DFT results

[PBEsol on r²SCAN geometries] Ru (space group Fm3̄m, cubic), Cr substituting for Ru at the (111) coherent twin boundary (remark: not checked against measurements; the reference site may not be converged; this method finds another magnetic state): segregation energy at the site closest to the fault plane (negative = bound) = -0.213 eV, segregation energy E_seg on the site near the fault with the lowest r2SCAN energy, which this method does not place lowest, negative when bound = -0.008 eV
[rev-vdW-DF2] one antimony atom incorporated on the silicon sublattice of ScSi at 2.1 Å below the scandium-terminated (010) face, in the c < a < b setting (remark: this method missed its lab check on pure metals; reference state: run without spin, though it may be magnetic): E_segr from a like site at 5.4 Å depth to this site (negative if exothermic) = -0.04 eV
[r2SCAN meta-GGA] AlRh (space group Pm3̄m, cubic), iron on a rhodium site at an antiphase domain boundary lying on (110), R = 1/2[11̄1], after in-plane sliding away from the ideal structure (remark: not checked against measurements; the guest's magnetic state differs between sites): segregation energy at the site closest to the fault plane (negative = bound) = 0.059 eV
[PBEsol on r²SCAN geometries] Re (space group P6₃/mmc, hexagonal), (0001) intrinsic stacking fault of type I2 with an N interstitial (remark: not checked against measurements): minimum segregation energy over the fault sites (E_seg < 0 when bound) = -0.164 eV
[HSE06 on r²SCAN geometries (VASP)] BP (space group F-43m), Sn on P's site at the coherent twin boundary on (111), a rotation twin, charge -1 (remark: not checked against measurements; uncertain by about 0.005 eV from the potential step across the fault): dopant segregation energy at the site closest to the fault plane, taken from the side of the polar fault with the lower dopant energy, negative values meaning segregation is favored = -0.159 eV
[PBEsol on r²SCAN geometries] Ti (space group P6₃/mmc, hexagonal), substitutional Re on the Ti site at the maximum of the generalized stacking fault energy (GSFE) curve for 1/3[1̄21̄0] slip on the (101̄0) plane (remark: not checked against measurements; a lower structure may be missing): segregation energy at the site closest to the fault plane (negative = bound) = -0.436 eV, E_seg at the most stable site near the fault, negative for binding = -0.550 eV
[r²SCAN+rVV10 on rescaled rev-vdW-DF2 geometries] Nb in place of one Co atom 3.0 Å below the Co/Si-terminated CoSi(100) surface (remark: the same calculation in rev-vdW-DF2 missed its lab check on pure metals; the slab may have a lower magnetic state): E_segr from a like site at 4.3 Å depth to this site (negative if exothermic) = -0.75 eV
[BEEF-vdW on rescaled rev-vdW-DF2 geometries] Hf substituted for one N atom in the top plane of the N-terminated ε-TaN(101̄1) surface, Hf moves off-site on relaxation (remark: the same calculation in rev-vdW-DF2 missed its lab check on pure metals; reference state: metastable, as a structure with a displaced host atom lies over 1 eV lower): E_segr from a like site at 4.8 Å depth to this site (negative if exothermic) = -7.69 eV